Calculated properties

Li2CaOSe (P4/mmm) / DFT (LDA) / lowest zone-center optical phonon frequency (negative if imaginary) 55.87 cm-1
Ti2ZnN (P63/mmc), -2.4% uniaxial strain along [1-100] / MACE-MPA-0 (machine-learned potential) / lowest zone-center optical phonon frequency (negative if imaginary) 66.45 cm-1